DFT results

- AlN, Pd(Al), neutral, 3 unpaired electrons: HSE06 (partly with r²SCAN force constants) + T-matrix (remark: not checked against measurements; leaves out scattering by the defect's spin or reorientation) lowest frequency of resonant phonon scattering, identified from phase shifts, sharp or broad 3.4 THz